First-principles data

Task: estimate the HSE06 on r²SCAN geometries result for an H on metal at an O vacancy holding one H (charge -1; with two electrons trapped on metals) in amorphous Ga-Zn mixed oxide with a molar Ga-to-Zn ratio of 1:5 (remark: such values missed their lab check, which had only other elements; a learned potential made the glass; some sites may ionize in a larger cell; most sites are probably less stable than at charge +1).
Answer: unsigned quadrupolar coupling C_Q of the ²H nucleus, average of 6 sites 0.060 MHz, magnitude of the ²H NQCC C_Q, lowest of 6 sites 0.040 MHz, largest ²H NMR quadrupolar coupling magnitude C_Q in a set of 6 sites 0.098 MHz and 1σ dispersion in the magnitude of C_Q (e²qQ/h) for ²H over 6 sites 0.022 MHz

Task: estimate the PBEsol on HSE06 geometries result for Ge on Si's site next to interstitial O in α-quartz SiO2 in P3221 (charge +1, spin 1/2, about C1 symmetry, nucleus: O with 1 O at 1.31 Å and 1 Si at 1.76 Å, part of the defect, 1.31 Å from the atom with the most spin).
Answer: ¹⁷O Fermi contact term -21.2 MHz, oxygen-17 anisotropic hyperfine constant b, defined by A∥ = a + 2b -73.7 MHz, nuclear quadrupole coupling constant of ¹⁷O -13.0 MHz and atomic spin population (Voronoi partitioning) 0.419 electrons

Task: estimate the HSE06 result for interstitial F in C in Fd-3m (with the pure elements as reservoirs) (remark: a lower state may be missing; not checked against measurements).
Answer: formation energy with the Fermi level at midgap 10.64 eV, preferred defect charge q with the electron chemical potential at mid-gap 1 e, formation energy in the +1 charge state with the Fermi level at the valence band maximum 7.99 eV and formation energy in the 0 charge state with the Fermi level at the valence band maximum 11.45 eV

Q: What does HSE06 on r²SCAN geometries give for an O atom (bonded to 2 In and 2 Zn; 3.81 Å from the defect) at an O vacancy (charge 0; the missing O was bonded to 2 In and 2 Zn; nearest metals In at 1.5 Å, Zn at 1.9 Å, In at 2.6 Å, Zn at 3.0 Å and Zn at 3.0 Å) in amorphous In-Zn mixed oxide with a molar In-to-Zn ratio of 1:2 (remark: such values missed their lab check; a learned potential made the glass; the sign means little, as η is near 1)?
A: The C_Q (e²qQ/h) of ¹⁷O is 0.92 MHz.